Computed values

Formula	Space group	Case	Functional	Remark	Result
ZnCdHg<sub>8</sub>S<sub>4</sub>Se<sub>6</sub>	C222, orthorhombic	-	PBEsol	doubtful: it relaxed to a cell whose proportions differ from the given one's by over 8%	atomic volume 27 A^3/atom
TaWN	P31m, trigonal	(10-10) facet, 9.0 Å thick	HSE06	-	average DOS within approximately ±0.2 eV of the Fermi level 0.401 states/eV per atom
Ti<sub>5</sub>Co<sub>6</sub>Zn	Immm, orthorhombic	-	PBEsol	-	magnetic moment 0.3 μ_B/atom
Mo2SSe2Te	Cm	sheet, 2 layers	HSE06+D3	doubtful	electron affinity (EA) 4.1 eV
delafossite YCuO<sub>2</sub>	R-3m, rhombohedral	gallium atom occupying a copper lattice site, 1 out of 13	r2SCAN+rVV10	-	ΔE<sub>sub</sub> 0.0 eV
BaAg<sub>2</sub>CuF<sub>8</sub>	I-4, tetragonal	-	r2SCAN	-	lattice parameter along the a axis 5.966 Å; lattice parameter c 9.403 Å
TaMo<sub>3</sub>C<sub>2</sub>N<sub>2</sub>	P-6m2, hexagonal	(11-20) facet, 7.2 Å thick	r2SCAN	-	average nearest-neighbor distance 2.072 Å; distance between the top and bottom atomic planes of the slab 5.751 Å; minimum nearest-neighbour distance 2.001 Å
Ba<sub>4</sub>La<sub>4</sub>SbAs<sub>3</sub>	Amm2, orthorhombic	-	PET-OMat-S (machine-learned potential)	-	atomic volume 35 A^3/atom
Ti<sub>2</sub>Ir<sub>3</sub>Sn<sub>2</sub>	R3m, rhombohedral	(11-20) facet, 4.4 Å thick	r2SCAN	-	surface energy per unit area 1.5 J/m2
HfTaSi	P4/mbm, tetragonal	-	BEEF-vdW	-	atomic volume 17 A^3/atom
Ag<sub>3</sub>Sn	-	(0001)-oriented slab, t ≈ 7 Å, outermost Sn atoms replaced with Pb	LDA	doubtful	average DOS within approximately ±0.2 eV of the Fermi level 0.416 states/eV per atom
CdHg<sub>2</sub>SeTe<sub>2</sub>	Cmc2<sub>1</sub>, orthorhombic	(010) facet, 7.8 Å thick	HSE06	-	valence band maximum below the vacuum level 5.6 eV